First-principles data

A Ga atom occupying a Zn lattice site in ZnAg3Y4 (space group P4/mmm) (1 in 4) was studied in DFT (r2SCAN), where its lattice constant a equals 3.599 angstrom, its lattice parameter c equals 14.53 angstrom, its doped-site bond distance d_avg, averaged over the 8 nearest neighbours equals 3.096 angstrom and its change in cell volume per atom equals 0.079 %. A neutral vacant Br site in a sheet of bismuth selenobromide (36-atom cell) was studied in hybrid DFT (HSE06) (remark: doubtful), where its valence band maximum below the vacuum level equals 5.3 eV.